Calculated properties

amorphous Si3N4 with 4.3 NH2 and 4.3 NH per nm², surface N atom (bonded to 3 Si, and to O of the adsorbate; 1.5 Å below the adsorbate-free surface's top heavy atom) beside intact adsorbed O3, coverage 0.86 per nm² by r2SCAN+rVV10 (remark: one small patch, and a learned potential made the glass; the surface is metastable, as it has a lower form; at best metastable, as a reacted form is lower) => length of the shortest nitrogen–silicon bond 1.86 Å, max. N-Si bond distance 1.94 Å, length of the N-O bond to the adsorbed species 1.43 Å